Crystal & Space group & Functional & Remark & Formation energy [eV/atom] \\
\hline
Ru$_3$Cu & Pmm2, no. 25 & r²SCAN+rVV10 & - & 0.24 \\
Ag$_2$CuSn & P3m1, no. 156 & DFT (LDA) & doubtful: it includes the strain energy of another functional's geometry & 0.20 \\
Mn2ZnS3 & C2/c & vdW-DF2 & not the ground state; doubtful: it includes the strain energy of another functional's geometry & -0.62 \\
CoPtAl2 & P4/mmm & DFT-PBEsol & - & -0.78 \\